First-principles data

LAK on r2SCAN geometries predicts that an In atom (bonded to 6 O at 2.07 to 2.29 Å) (the lower in coupling of 2 such) in amorphous multicomponent oxide with In, Ga and Zn cations in a mole ratio of 3:2:1 (defect-free, quenched sample 5) (remark: such values missed their lab check, which had only other elements; a learned potential made the glass) has a quadrupole coupling C_Q of ¹¹⁵In of -268 MHz.

r2SCAN predicts that an In atom (bonded to 6 O; 3.62 Å from the defect) at an O vacancy holding two H (charge 0; as two H on metals; the missing O was bonded to 1 In and 2 Ga; nearest metals Ga at 2.0 Å, Ga at 2.1 Å, In at 2.4 Å, In at 2.9 Å and Ga at 3.6 Å) in amorphous ternary oxide containing indium and gallium in a mole ratio of 2 to 1 (remark: such values missed their lab check, which had only other elements; a learned potential made the glass; the sign means little, as η is near 1) has a quadrupole coupling C_Q of ¹¹⁵In of -233 MHz and a field-gradient asymmetry η of 0.94.

LAK on r2SCAN geometries gives an In atom (bonded to 5 O; 2.26 Å from the defect) at an O vacancy with one H 4.1 Å away (charge +1; as H on metal; the missing O was bonded to 4 In; the metals nearest to the vacant site are In at 2.2 Å, In at 2.3 Å, In at 2.5 Å, In at 2.7 Å and Zn at 2.9 Å) in amorphous In-Zn oxide (In:Zn = 5:1) (remark: such values missed their lab check, which had only other elements; a learned potential made the glass) a quadrupole coupling C_Q of ¹¹⁵In of -195 MHz.

LAK on r2SCAN geometries predicts that an In atom (neighbours O at 2.10, 2.13, 2.14, 2.22 and 2.24 Å; H at 1.97 Å; nearest metal In at 3.15 Å; 1.97 Å from the defect) at an O vacancy holding one H (charge +1; as H on metal; the missing O was bonded to 3 In; nearest metals In at 2.2 Å, In at 2.5 Å, In at 2.6 Å, In at 2.8 Å and Ga at 3.0 Å) in amorphous ternary oxide containing indium and gallium in a mole ratio of 3 to 1 (remark: such values missed their lab check, which had only other elements; a learned potential made the glass) has a quadrupole coupling C_Q of ¹¹⁵In of -87 MHz and a field-gradient asymmetry η of 0.83.

r2SCAN predicts that an In atom (bonded to 5 O and 1 H; to 5 O without the defect; 1.93 Å from the defect) at an O vacancy with one H 2.5 Å away (charge -1; as H on metal; the missing O was bonded to 4 In; the metals nearest to the vacant site are In at 1.6 Å, In at 1.9 Å, In at 2.4 Å, In at 2.6 Å and Zn at 3.6 Å) in amorphous ternary oxide containing indium and zinc in a mole ratio of 2 to 1 (remark: such values missed their lab check, which had only other elements; a learned potential made the glass; it may ionize in a larger cell; metals trap two of the electrons, and in HSE06 such forms are almost never as stable as charge +1) has a quadrupole coupling C_Q of ¹¹⁵In of 198 MHz and a field-gradient asymmetry η of 0.75.

r2SCAN with semicore states gives an In atom (bonded to 6 O at 2.10 to 2.49 Å) in amorphous In2O3 (defect-free, quenched sample 5) (remark: such values missed their lab check, which had only other elements; a learned potential made the glass) a quadrupole coupling C_Q of ¹¹⁵In of -184 MHz.

LAK on r2SCAN geometries gives an In atom (bonded to 5 O; 2.78 Å from the defect) at an O vacancy holding one H (charge +1; as H on metal; the missing O was bonded to 1 In and 3 Zn; nearest metals Zn at 1.9 Å, Zn at 2.3 Å, Zn at 2.5 Å, In at 2.8 Å and Zn at 3.8 Å) in amorphous multicomponent oxide with In, Ga and Zn cations in a mole ratio of 2:1:2 (remark: such values missed their lab check, which had only other elements; a learned potential made the glass; the sign means little, as η is near 1) a quadrupole coupling C_Q of ¹¹⁵In of 324 MHz.